tetragonal VSn [I4/mmm] / r²SCAN / a-axis lattice constant: 3.191 Å / length of lattice vector c: 14.93 Å / mass per unit volume: 7.411 g/cm^3 / average nearest-neighbor distance: 2.686 Å / mean nearest-neighbour (NN) distance of vanadium for a coordination number of 13: 2.856 Å
ZnCdO4 [P21/c] / optPBE-vdW / computed band gap: 1.79 eV
triclinic CaCl4 [P-1], using the SrCl4 cell parameters / r²SCAN / average nearest-neighbor distance: 2.488 Å / avg. NN distance at the Ca site (7 neighbors): 2.883 Å
Tl2Na2TiTe4 [C222] / PET-MAD-S 1.6 (machine-learned potential) / enthalpy of formation: -0.73 eV per atom
tetragonal B2PAs [P-4m2], -1.2% [100] uniaxial strain / PBEsol / computed minimum direct energy gap: 1.127 eV
orthorhombic TaMoPt2 [Cmmm] / PBEsol / bulk modulus: 286 GPa
α-beryllia, +1% [11-20] uniaxial strain / MACE-MPA-0 (machine-learned potential) / ΔE vs. the undeformed cell: 0.716 meV atom⁻¹ / uniaxial tensile stress (negative in compression): 3.223 GPa
orthorhombic V5Mo3 [Pmm2] / HSE06 / cell volume per atom: 13.8 Å³ per atom